formula	case	method	remark	result
clean Mo(110)	surface Mo atom (bonded to 10 Mo, and to C and Pt of the adsorbate; 0.1 Å above the adsorbate-free surface's top heavy atom; one of 2 alike) beside the adsorbed product of the step Pt(MeCp)Me3 → Pt(MeCp)Me2* + Me*, adsorbate coverage of 0.89 per nm²	r2SCAN ΔSCF on r2SCAN+rVV10 geometries	its lab check passed, but had no case like this; the product may have lower forms	Mo 3d5/2 BE (vs. E_F, one-point calibration to experiment) 227.88 eV; ΔE_B(Mo 3d5/2) relative to the substrate line -0.02 eV; Mo 3d5/2 CLS in the initial-state approximation, relative to the substrate peak 0.05 eV; final-state (screening) contribution to the Mo 3d5/2 binding energy shift from the substrate line -0.07 eV
the gas-phase dissociative ionization e⁻ + GeMe3(acac) → GeMe3 + acac⁺ (rearranged) + 2 e⁻	acac: acetylacetonato	r2SCAN-D4//ωB97X-D3(BJ)	not checked against measurements	thermodynamic threshold energy at 0 K 11.59 eV